[r2SCAN+rVV10] bare (0001) face of ruthenium, reaction Hf(NMe2)4 → C8H23HfN4* + H* (by C-H scission; Hf(NMe2)4 = tetrakis(dimethylamido)hafnium) at a full inhibitor layer of butyl(dimethylamino)dimethylsilane (bound by SiMe2(nBu)(NMe2) → SiC8H20N* + ½ H2; 1.9 per nm²), less one molecule per cell,, lateral cell area: 1.57 nm² (remark: an unconfirmed saddle; the inhibitors move aside, over an unknown barrier): reacting C-H distance at the transition state = 1.51 Å, reacting C-Ru distance at the transition state = 2.29 Å, reacting H-Ru distance at the transition state = 1.66 Å
[r2SCAN+rVV10] bare (110) face of tungsten, reaction Hf(NEtMe)4 → C12H31HfN4* + H* (by C-H scission; Hf(NEtMe)4 = tetrakis(ethylmethylamido)hafnium) at a full inhibitor layer of butanethiol (bound by BuSH → C4H9S* + ½ H2; 6.1 per nm²), less one molecule per cell,, lateral cell area: 1.48 nm² (remark: the reference layer relaxed to a lower form): reacting C-H distance at the transition state = 1.71 Å, reacting H-W distance at the transition state = 2.15 Å, reacting C-W distance at the transition state = 2.65 Å